Simulation summary

Crystal	Space group	Functional	Formation energy referenced to the I4/mmm phases of CsAuBr3 and CsAuI3 [meV atom⁻¹]
Au2Cs2I5Br	Fmm2	PET-MAD-S 1.6 (machine-learned potential)	-1.374